Relaxed structures from a DFT study of the reaction Si-H* + AlEt3 → Si-Et* + AlHEt2 (ligand's swap with surface hydrogen) on Si(100)-(2×1), with one H on each dimer atom

They can include metastable forms, forms that only their symmetry keeps from distorting, and reference structures, such as a clean host or a free molecule. Many lattices were held, and may come from another functional. Learned potentials proposed many of the starting structures, and made any amorphous part.

A slab (2 C, 28 H and 56 Si atoms), relaxed in r2SCAN+rVV10 with the first 32 atoms held:
86
Lattice="10.8715 0 0 0 10.8715 0 0 0 27.5" pbc="T T F"
H 0.806 0.806 6.005
H 6.239 0.804 6
H 1.912 1.912 6.005
H 7.35 1.914 6
H 3.524 3.524 6.005
H 8.957 3.522 6
H 4.63 4.63 6.005
H 10.068 4.632 6
H 0.804 6.239 6
H 6.242 6.242 6.005
H 7.348 7.348 6.005
H 1.914 7.35 6
H 3.522 8.957 6
H 8.959 8.959 6.005
H 4.632 10.068 6
H 10.066 10.066 6.005
Si 0 0 6.928
Si 5.436 0 6.928
Si 2.718 2.718 6.928
Si 8.154 2.718 6.928
Si 0 5.436 6.928
Si 5.436 5.436 6.928
Si 2.718 8.154 6.928
Si 8.154 8.154 6.928
Si 4.077 1.359 8.287
Si 9.513 1.359 8.287
Si 1.359 4.077 8.287
Si 6.795 4.077 8.287
Si 4.077 6.795 8.287
Si 9.513 6.795 8.287
Si 1.359 9.513 8.287
Si 6.795 9.513 8.287
Si 8.13 0.022 9.642
Si 5.46 2.691 9.64
Si 10.848 2.742 9.64
Si 8.177 5.416 9.643
Si 2.694 5.459 9.641
Si 0.021 8.13 9.641
Si 5.414 8.177 9.642
Si 2.744 10.847 9.641
Si 1.36 1.358 10.909
Si 4.078 4.073 10.908
Si 6.798 6.8 10.919
Si 9.509 9.51 10.917
Si 6.794 1.357 11.082
Si 9.512 4.077 11.079
Si 1.356 6.794 11.079
Si 4.081 9.512 11.082
Si 2.717 2.717 12.223
Si 5.438 5.429 12.22
Si 8.15 8.162 12.245
Si 0.004 10.868 12.221
Si 8.156 2.716 12.477
Si 10.869 5.436 12.481
Si 2.718 8.153 12.475
Si 5.442 10.867 12.489
Si 9.587 1.27 13.707
Si 3.998 1.433 13.715
Si 1.434 3.998 13.715
Si 6.72 4.151 13.717
Si 4.15 6.709 13.702
Si 9.436 6.871 13.727
Si 1.283 9.586 13.714
Si 6.879 9.446 13.754
Si 2.207 0.506 14.932
Si 0.502 2.207 14.926
Si 4.927 3.224 14.93
Si 3.224 4.927 14.93
Si 7.641 5.942 14.938
Si 5.928 7.634 14.928
Si 10.364 8.666 14.933
Si 8.669 10.384 14.983
H 2.584 0.132 16.328
H 0.128 2.588 16.321
H 5.304 2.845 16.326
H 2.851 5.31 16.324
H 8.01 5.565 16.335
H 5.504 7.971 16.319
H 10.765 8.282 16.322
H 7.534 0.84 16.723
C 8.306 0.061 16.761
H 9.217 0.555 17.122
H 6.938 9.372 17.42
H 8.636 8.999 17.711
C 7.898 9.806 17.708
H 7.801 10.168 18.736

A free molecule (1 Al, 4 C and 11 H atoms), relaxed in r2SCAN+rVV10:
16
pbc="F F F"
H -0.525 0.036 -1.957
Al -0.128 0.021 -0.412
C -1.935 -2.281 0.182
C -0.933 -1.295 0.794
H -1.479 -2.873 -0.617
H -2.333 -2.984 0.92
H -2.789 -1.763 -0.263
H -1.405 -0.744 1.622
H -0.113 -1.844 1.281
C 1.853 2.241 -0.73
C 1.156 1.326 0.283
H 1.131 2.822 -1.311
H 2.532 2.954 -0.25
H 2.443 1.668 -1.45
H 0.624 1.935 1.031
H 1.904 0.781 0.878
